Simulation summary

[SevenNet-l3i5 (machine-learned potential)] Cu3LaAl2O6 (space group C2/m, monoclinic) (remark: doubtful: the cell and its end members may not have kept one structure): mixing enthalpy with respect to R-3m CuAlO2 and R-3m CuLaO2 = 133.0 meV per atom